Computed values

the gas-phase reaction Pt(acac)2 + HF → PtF(acac) + Hacac (acac: acetylacetonato) was studied in transition-state theory on ωB97M(2)//PBE0-D3(BJ) (remark: not checked against measurements; the saddle lies below the separated products; a lower saddle may have been missed; the barrier from the reactants' complex may be much higher), where its log10 of the rate per molecule in s⁻¹ under 100 Pa of the co-reactant (200 °C) equals -11.9, its log10 of the rate per molecule in s⁻¹ under 100 Pa of the co-reactant (300 °C) equals -7.9 and its log10 of the rate per molecule in s⁻¹ under 100 Pa of the co-reactant (400 °C) equals -5.1.